Computed values

isolated slab with 6 metal-atom layers built from bulk ferroelectric Pca21 ZrO2 in the (001) orientation, polar axis c, 1×2 cell, 2 OH⁻ on the positive face and 2 H⁺ on the negative face, co-doped with 1 Nb for Zr and 1 N for O per 53 Å² cell, dopants in the middle layers
functional: PBEsol on r²SCAN+rVV10 geometries
remark: not checked against measurements
Nb solution energy with monoclinic NbON as source and monoclinic ZrO2 as sink: 0.534 eV per Nb